Calculated properties

HSE06 ΔSCF on r2SCAN+rVV10 geometries predicts that a C atom (bonded to 2 H and 2 C) of intact adsorbed EtCOOH on bare monoclinic ZrO2(-111) (coverage 0.75 per nm²) (remark: not checked against measurements; at best metastable, as a reacted form is lower; a bond of the surface opens) has a core-level C 1s binding-energy shift (relative to C bonded to 2 H and 2 C in gaseous EtCOOH) of -1.53 eV.
RPBE//r2SCAN+rVV10 gives the reaction WCl5 → WCl4* + Cl* (dissociative adsorption) on Ag(111) clean surface (1.15 nm² cell) (remark: not checked against measurements) a reactant adsorption energy (negative if bound) of 0.42 eV, a reaction energy with the separated reactants as the zero of energy, to the product of 0.67 eV and a reaction energy relative to the separated reactants, product at the best site found of 0.69 eV.
LAK with a full core hole on r2SCAN geometries gives an O atom (of a hydroxyl; neighbours In at 2.18 Å (which has 6 O), In at 2.19 Å (5 O), In at 2.32 Å (6 O); H at 0.983 Å; 0.98 Å from the defect) at interstitial H (charge +1; as a hydroxyl; nearest metals Zn at 2.3 Å, In at 2.4 Å, In at 2.4 Å, In at 2.6 Å and In at 3.7 Å) in amorphous In-Zn-O with In:Zn = 5:1 (1 eV broadening, energy scale calibrated to ZnO's measured peak) (remark: not checked against measurements; a learned potential made the glass) an O K-edge XANES peak height (absolute cross section, peak 1 of 2) of 1.17 Mb and a peak absorption cross section at the oxygen K edge (2nd peak out of 2) of 0.97 Mb.
r²SCAN gives Na on Ca's site next to O on F's site in CaF2 (Fm-3m) (charge +2, Cs symmetry, atom: the defect's Na, with 5 F and 1 O as neighbours) (remark: the structure may be metastable in r2SCAN; the structure changed as it relaxed) an on-site force constant along the stiffest axis (all other atoms fixed) of 7.80 eV/Å², an intermediate principal value of the onsite force-constant tensor Φ$_{ii}$ (all other atoms clamped) of 6.92 eV/Å² and a minimum principal value of the onsite force-constant tensor Φ$_{ii}$ (all other atoms clamped) of 5.09 eV/Å².
GGA-PBEsol gives randomly placed Hf atoms on Al sites in Al (Fm-3m) (12.0 per 100 lattice sites) a typical spacing from one hafnium atom to the closest other hafnium atom of 3.00 Å, a typical nearest-neighbor distance from Hf to Al of 2.83 Å and a typical spacing from one aluminum atom to the closest other aluminum atom of 2.81 Å.
rev-vdW-DF2 predicts that Ru(acetylacetonato)3 on (0001)-oriented Ru with predeposited Al at an areal density of 13.2 atoms/nm² (1.59 nm² cell, acac: acetylacetonate) (remark: this method missed its lab check on clean surfaces; the surface itself rearranges; the search may have missed a lower arrangement of the layer) has a ΔE$_{ads}$ (negative for stable adsorption) of -2.59 eV and a change in adsorption energy relative to the clean surface (positive = weaker binding) of 0.57 eV.
rev-vdW-DF2 gives SiH2(NHtBu)2 adsorbed on bare Pd(111) (coverage 0.61 per nm², reacted: split into SiC8H20N2 (on Pd) and 2 × H (on Pd), 2 Si-H bonds opened) a length of the shortest adsorbate-to-surface Si-Pd bond of 2.29 Å.
harmonic transition-state theory on r2SCAN+rVV10//rev-vdW-DF2 predicts that the CH$_{3}$CH$_{2}$OH* → CH$_{3}$CH$_{2}$O* + H* reaction on toluene-precovered (1.1 toluene/nm²) Mo(110) (1.75 nm² cell) (remark: the same calculation in rev-vdW-DF2 missed its lab check on clean surfaces' barriers) has a log10 k$_{f}$(200 °C) in s⁻¹ of 12.5, a log10 k$_{f}$(300 °C) in s⁻¹ of 12.6, a log10 k$_{f}$(400 °C) in s⁻¹ of 12.7 and a log10 k$_{b}$ (s⁻¹ per site, unit coverages) at 300 °C of -3.4.
RPBE//rev-vdW-DF2 gives BH$_{3}$(a) → BH$_{2}$(a) + H(a) on the Ir(111) surface with a preadsorbed chlorine density of 7.8 atoms/nm² (1.03 nm² cell) (remark: the search may have missed a lower arrangement of the layer; any barrier to entering the layer is left out; the saddle is mainly another motion than the bond's breaking; further bonds break past the saddle; the top lies below the separated reactants or products) a TS energy vs. gas-phase reactant of -0.93 eV.
optB88-vdW//rev-vdW-DF2 gives the decomposition of chemisorbed or physisorbed SiF$_{3}$CH$_{3}$ to surface-bound SiF$_{2}$CH$_{3}$ and F on Co/Si-terminated CoSi$_{2}$(110) (remark: the same calculation in rev-vdW-DF2 missed its lab check) a forward activation barrier from the adsorbed reactant of 1.08 eV and a TS energy vs. gas-phase reactant of 0.69 eV.
rev-vdW-DF2 gives SiH$_{2}$CH$_{3}$ on Si-precovered (17.7 nm⁻²), Si-terminated Mo$_{3}$Si(110) (1.35 nm² cell) (remark: the search may have missed a lower arrangement of the layer) a shortest Si_ads–Si_surf distance of 2.37 Å, a d(C–H) in the adsorbate of 1.10 Å, a d(C–Si) in the adsorbate of 1.88 Å and a length of the longest Si-H bond within the adsorbed species of 1.50 Å.
transition-state theory on rev-vdW-DF2//r2SCAN+rVV10 gives the reaction O-SiI3* + NH3 → O-SiI2(NH2)* + HI (co-reactant's ligand exchange; following O-H* + SiI4 → O-SiI3* + HI; the grafted Si is bonded to one O of the surface) on (101)-oriented alpha-cristobalite SiO$_{2}$ with a silanol number of 4.9 OH/nm2 (all single silanols) (1.63 nm² cell) (remark: r2SCAN+rVV10 missed its lab check on barriers) a log10 of the first-order rate constant in s⁻¹ for barrier crossing from the adsorbed state at 300 °C of 8.7 and a log10 of the first-order rate constant in s⁻¹ for barrier crossing from the adsorbed state at 400 °C of 9.6.
r²SCAN gives a complex of a Si-on-C antisite and an interstitial H atom in 4H-SiC (P6$_{3}$mc) (on the hexagonal site of C, net spin 0 μB at charge +1 and 1 μB at charge 0, in a metastable form at charge +1) (remark: one charge is never the lowest (negative U); one vibration describes it poorly; such values missed their lab check) a Huang–Rhys factor in charge state +1, starting from the geometry of charge state 0 of 11, an effective harmonic phonon energy of the q = +1 potential energy curve in the +1/0 configuration coordinate diagram of 77 meV, an effective harmonic phonon energy of the q = 0 potential energy curve in the +1/0 configuration coordinate diagram of 93 meV and an emission linewidth at 0 K for hole capture by the 0 charge state of 0.45 eV.
RPBE//r2SCAN+rVV10 predicts that the etch step (*Ge)SiCl3 → *GeCl + SiCl2(g) (SiCl2 leaving) on Ge(111) with a single hydrogen atom chemisorbed on each first-layer germanium atom (1.25 nm² cell) (remark: r2SCAN+rVV10 missed its lab check on desorption) has a reaction energy for infinitely separated products of 1.34 eV.
r2SCAN on HSE06 geometries gives a complex of an Y-for-Al substitution and a N vacancy defect in AlN (charge +2, spin 1/2, about Cs symmetry) a summed spin population Σρ(Al) of 0.54 electrons, a summed spin population Σρ(N) of 0.26 electrons and a summed spin population Σρ(Y) of 0.20 electrons.
LDA gives Pca2₁ ZrO$_{2}$ with 3.12% V on cation sites and 1.56% N on anion sites (stress-free, one quasi-random Zr31VO63N cell, uniform polarization reversal through the tetragonal structure) (remark: the same calculation in r2SCAN+rVV10 missed its lab check; real films switch at far lower fields) an ideal coercive field from the steepest point of the switching energy profile, forward of 9.8 MV/cm and an intrinsic coercive field from the maximum slope of the switching path, backward of 11.6 MV/cm.
PBE0-D3(BJ)/SMD//B3LYP-D4 predicts that the aqueous reaction with reactants CH$_{3}$C(O)OOH and SiF(OH)$_{2}$(CH$_{2}$SiH$_{3}$) and products CH$_{3}$COOH and SiF(OH)$_{2}$(OCH$_{2}$SiH$_{3}$) (undissociated molecules at 1 mol/L in pure water, no explicit solvent) (remark: checked against only a few measurements) has a G(products) − G(reactants) at 25 °C of -293.4 kJ/mol.
HSE06 ΔSCF on r2SCAN+rVV10 geometries predicts that an O atom (in O2; bonded to O, and to Si of the surface; accepting an H bond from N) of reacted O3 (split into H2NO (with NH2 from the slab, with no bond to the surface) and O2 (on Si)) on β-Si$_{3}$N$_{4}$(10$\bar{1}$0) (4.5 NH$_{2}$/nm², 4.5 NH/nm²) (coverage 0.76 per nm²) (remark: not checked against measurements; other products may be lower; less sure, as electrons probably drifted into a level that the hole pulls down) has a BE(O 1s) − BE(O 1s, O bonded to O in O$_{3}$ gas) of -4.93 eV.
RPBE gives a Ge dangling bond (backed by three Ge) near the interface of HfO2 on Ge(001) (0.6 Å into the Ge from interface 1, the upper (001) face of Ge against HfO2, total charge 0, reaction: Ge• + HCl → Ge-Cl + H) (remark: one path at one site in one model; the released atom ends up bonded, not free; an end point may not be fully relaxed; more than one step, with one saddle converged; the path dips below its start; not checked against measurements) an energy barrier from the initial state to the transition state of 0.60 eV.
RPBE + harmonic transition-state theory on rescaled rev-vdW-DF2 geometries and vibrations gives outward diffusion of C at the Al/Ru-terminated RuAl(110) surface (1.3 C atoms/nm², from its most stable site up to 2.15 Å deep to that on the surface) (remark: not checked against measurements) a log10 k (k in s⁻¹) at 200 °C of 7.2, a log10 k (k in s⁻¹) at 300 °C of 8.2 and a log10 k (k in s⁻¹) at 400 °C of 9.0.
PBEsol on HSE06 geometries gives interstitial H (charge -1; 3.8 Å into the amorphous SiO2 from the interface; nearest its centre are H at 0.0 Å, Si at 1.5 Å and O at 2.5 Å) in a stack of amorphous SiO$_{2}$ with an amorphous Al$_{2}$O$_{3}$ overlayer (remark: atoms' shifts narrowly missed their lab check; one small model of the interface; atoms move off their sites) an initial-state contribution to the defect-induced O 1s binding-energy shift of an atom 4.0 Å from the defect's center of -0.28 eV, an initial-state contribution to the defect-induced Si 2p binding-energy shift of an atom 4.0 Å from the defect's center of -0.71 eV and an initial-state contribution to the defect-induced Si 2p binding-energy shift of an atom 4.1 Å from the defect's center of -0.87 eV.
B2GP-PLYP-D3(BJ)//ωB97X-D3(BJ) predicts that the gas-phase dissociative ionization e⁻ + CoCp(C4H6) → CoCp⁺ + 1,3-C4H6 + 2 e⁻ (ligand: butadiene) (remark: not checked against measurements) has a thermochemical onset at 0 K of 10.40 eV.
ωB97M-V//r2SCAN+rVV10 gives the reaction O-AlH2(NEtMe2)* + H2O → O-AlH(OH)(NEtMe2)* + H2 (co-reactant's ligand exchange; following O-H* + AlH3(NEtMe2) → O-AlH2(NEtMe2)* + H2; the grafted Al is bonded to one O and one OH of the surface) on hydroxylated α-Al$_{2}$O$_{3}$(0001) with 15.3 bridging OH/nm² (1.37 nm² cell) (remark: not checked against measurements) a reactant adsorption energy (negative if bound) of -0.67 eV.
rev-vdW-DF2//r2SCAN+rVV10 gives the reaction HI(g) → I(surface) + 1/2 H2(g) on bare Nb(110) following iodine adsorption, 13.0 × 10¹⁴ cm⁻² I added (0.92 nm² cell) (remark: r2SCAN+rVV10 missed its lab check; a rebuilt layer, which a real surface needn't reach) an average reaction energy from zero to this coverage of -1.57 eV.
harmonic transition-state theory on RPBE//rev-vdW-DF2 predicts that the reaction OH* → H* + O* on Al/Cu-terminated θ-CuAl2(101) has a log10 k$_{f}$(200 °C) in s⁻¹ of 1.8, a log10 k$_{f}$(300 °C) in s⁻¹ of 3.7, a log10 k$_{f}$(400 °C) in s⁻¹ of 5.0 and a log10 k$_{b}$ (s⁻¹ per site, unit coverages) at 300 °C of 0.4.
r²SCAN gives an unsupported (001) film with a thickness of 1.82 nm, made of HfSi$_{2}$ (Cmcm) (10 atomic layers) (remark: not checked against measurements) an energy per atom relative to the bulk crystal at 0 K of 0.167 eV per atom and a (E − E$_{bulk}$)/A at 0 K (A the nominal surface area) of 1.51 J/m^2.
HSE gives an As-for-Al substitution in ordered Ga$_{0.25}$Al$_{0.75}$P (P$\bar{4}$3m) (an ordered alloy) a free-to-bound emission linewidth at 300 K (electron capture in charge state +2) of 0.29 eV.
PBEsol on HSE06 geometries gives a W-for-Hf substitution in ferroelectric orthorhombic HfO$_{2}$ (charge 0, spin 1, about C1 symmetry, nucleus: Hf with 7 O at 2.04 to 2.24 Å, 3.43 Å from the atom with the most spin) (remark: hardly checked against measurements for such a metal; the electron may be partly the host's own; the isotropic part lacks core polarization) an isotropic component of the ¹⁷⁷Hf hyperfine tensor of 13.1 MHz and a ¹⁷⁷Hf anisotropic hyperfine parameter b (A∥ = a + 2b) of 0.27 MHz.
transition-state theory on HSE06-D3(BJ)//r2SCAN+rVV10 gives the reaction O-H* + O-SnCl3* → (O)2SnCl2* + HCl (later ligand exchange; following O-H* + SnCl4 → O-SnCl3* + HCl; the grafted Sn is bonded to one O and one OH of the surface) on hydroxylated rutile SnO2(110), with 4.7 terminal OH and 4.7 bridging OH per nm² (1.29 nm² cell) (remark: r2SCAN+rVV10 missed its lab check on barriers; sensitive to the slab's thickness; the products lie above the transition state) a log10 of the rate constant in s⁻¹ at 100 °C of -0.1, a log10 of the rate constant in s⁻¹ at 200 °C of 2.6, a log10 of the rate constant in s⁻¹ at 300 °C of 4.3 and a log10 of the rate constant in s⁻¹ at 400 °C of 5.6.
r2SCAN on r2SCAN+rVV10 geometries predicts that a surface W atom (bonded to 10 W, and to F of the adsorbate; 1.2 Å below the adsorbate-free surface's top heavy atom) beside reacted MoF6 (split into F5Mo (on O and W) and F (on W)) on p(2×1)-O/W(110) (0.5 ML, threefold hollow) (coverage 0.88 per nm²) (remark: other products may be lower) has a W Bader charge (ground state) of 0.37 e and a q$_{Bader}$(W) with the core hole (hole charge included) of -0.18 e.
HSE gives the carbon interstitial (C_i) in the vicinity of the Al$_{2}$O$_{3}$–4H-SiC(0001) interface (4.4 Å into the amorphous Al2O3 from interface 2, the C face, (000-1), of 4H-SiC against Al2O3, bonded to 1 Al + 2 O at charge +2, bonded to 3 Al + 1 O at charge -2) (remark: one site in one model; includes a wider rearrangement of the stack; the defect moves or rebonds away from this site; this method missed its lab check) an effective U for charge state -1 of 0.54 eV.
HSE06 on r2SCAN geometries predicts that a Ga atom (with a share of the trapped electrons; neighbours O at 1.85, 1.90 and 1.94 Å; nearest metal Ga at 2.41 Å; 1.57 Å from the defect) at an O vacancy (charge 0; the missing O was bonded to 2 Ga and 1 Zn; nearest metals Ga at 1.4 Å, Ga at 1.6 Å, Zn at 2.3 Å, Ga at 2.8 Å and Ga at 3.2 Å) in amorphous Ga-Zn-O with Ga:Zn = 5:1 (remark: such values missed their lab check; a learned potential made the glass) has a ⁷¹Ga quadrupolar coupling constant C_Q of -23.5 MHz and an EFG tensor asymmetry of 0.48.